| compound | system | functional | R(P-In) in the transition-state geometry, new bond [Å] | R(H-As) in the transition-state geometry, new bond [Å] | TS bond length of the P–H bond that is cleaved [Å] | ν<sub>i</sub>(TS), lower bound [cm⁻¹] |
|---|---|---|---|---|---|---|
| clean InAs(110) surface | reaction PH2C(CH3)3(g) → PHC(CH3)3* + H* (dissociative adsorption; PHC(CH3)3 goes to the In atom and H to the As atom) at two bonded surface atoms (bare In and bare As), 1.57 nm² cell | r2SCAN+rVV10 | 2.56 | 1.71 | 1.89 | 668 |